Calculations on a single W adatom on the W/Ru(0001) surface alloy with 25% W in the top layer with transition-state theory on r2SCAN+rVV10 (remark: not checked against measurements; the added element's arrangement is assumed) yield a k_hop per path along the easiest direction (T = 25 °C) of 1.3e-06 s⁻¹, a k_hop per path along the easiest direction (T = 100 °C) of 0.0061 s⁻¹, a k_hop per path along the easiest direction (T = 250 °C) of 96 s⁻¹ and a k_hop per path along the easiest direction (T = 400 °C) of 20000 s⁻¹.
With HISS, we obtain for a V_As–2F complex near the Al₂O₃/As-terminated GaAs(001) interface (top interface Al₂O₃/GaAs(001) with As termination, no. 1, 0.7 Å on the GaAs side) (remark: one site in one model; includes a wider rearrangement of the stack; the defect moves or rebonds away from this site; not checked against measurements) a passivation reaction energy relative to F₂ molecules, with the Fermi level at GaAs midgap (negative if exothermic) of -10.97 eV and a passivation reaction energy (negative if exothermic) from 2 HF, releasing H2 (Fermi level at mid-gap of GaAs) of -4.89 eV.
With r2SCAN, we obtain for Nb at the Cu/TiN coincidence phase boundary with (111) planes facing each other and Ti-terminated TiN (substitutional at the most loosely packed Cu site, 0.66 nm² per solute, 4:3 supercell matching, rotation 30°, in-plane strain in TiN of -2.4% and -2.4%) (remark: not checked against measurements; an idealized interface, with no sites tried inside the TiN) an impurity segregation energy with respect to the substitutional position in bulk Cu (negative = attractive) of -0.63 eV.
Calculations on the (S_N + Ti_Al) complex in aluminum nitride AlN (charge 0, spin 1, about C3v symmetry, nucleus: Al with 4 N at 1.89 to 1.93 Å, 4.35 Å from the atom with the most spin) with HSE06 (remark: the isotropic part lacks core polarization) yield a ²⁷Al isotropic hyperfine coupling constant of -2.24 MHz and a ²⁷Al anisotropic hyperfine constant b (A∥ = a + 2b) of -0.04 MHz.